gaseous BH(NMe2), name: (dimethylamido)hydridoboron; ωB97M-V//ωB97X-D3(BJ) (remark: not checked against measurements; the ion is at best metastable); adiabatic electron affinity -0.04 eV; anion vertical detachment energy 0.20 eV
gaseous BFBr2, name: dibromofluoroborane; PBE0-D3(BJ)//ωB97X-D3(BJ) (remark: not checked against measurements); adiabatic electron affinity 0.59 eV; anion vertical detachment energy 2.04 eV
gaseous In(allyl)Me, name: (allyl)(methyl)indium; PBE0-D3(BJ)//ωB97X-D3(BJ) (remark: not checked against measurements; a structure keeps a stray imaginary mode); adiabatic electron affinity 1.53 eV; anion vertical detachment energy 2.01 eV
gaseous Mo(PMe3)2, name: bis(trimethylphosphine)molybdenum; B2GP-PLYP-D3(BJ)//ωB97X-D3(BJ) (remark: not checked against measurements; a ground state's spin is unsure; more diffuse functions might bind the anion more; the ion is at best metastable); adiabatic electron affinity -0.11 eV; anion vertical detachment energy 0.21 eV
gaseous GaI, name: gallium monoiodide; B2GP-PLYP-D3(BJ)//ωB97X-D3(BJ) (remark: not checked against measurements); adiabatic electron affinity 0.45 eV
gaseous SiMeF(NHSiMe3), name: fluoro(methyl)(trimethylsilylamido)silicon; ωB97M-V//ωB97X-D3(BJ) (remark: not checked against measurements); adiabatic electron affinity 1.44 eV
gaseous ZrCp(NH2)3, name: triamido(cyclopentadienyl)zirconium; ωB97M-V//ωB97X-D3(BJ) (remark: not checked against measurements; more diffuse functions might bind the anion more; the ion is at best metastable); adiabatic electron affinity -0.42 eV; anion vertical detachment energy 0.03 eV
gaseous Os(OH)3, name: trihydroxoosmium; B2GP-PLYP-D3(BJ)//ωB97X-D3(BJ) (remark: not checked against measurements; a ground state's spin is unsure); adiabatic electron affinity 1.28 eV; anion vertical detachment energy 1.39 eV
gaseous GeCl3(NH3), name: amminetrichlorogermanium; ωB97M-V//ωB97X-D3(BJ) (remark: not checked against measurements); adiabatic electron affinity (the anion is in loosely held pieces) 3.62 eV
gaseous Pt(PMe3), name: (trimethylphosphine)platinum; B2GP-PLYP-D3(BJ)//ωB97X-D3(BJ) (remark: not checked against measurements; more diffuse functions might bind the anion more); adiabatic electron affinity 0.20 eV; anion vertical detachment energy 0.28 eV
gaseous SiEt2Cl, name: chlorodiethylsilicon; CCSD(T)//ωB97X-D3(BJ); adiabatic electron affinity 1.65 eV
gaseous nacnac, name: the neutral radical of the N,N'-dimethyl-2,4-pentanediiminato ligand; B2GP-PLYP-D3(BJ)//ωB97X-D3(BJ) (remark: spin-contaminated); adiabatic electron affinity 1.85 eV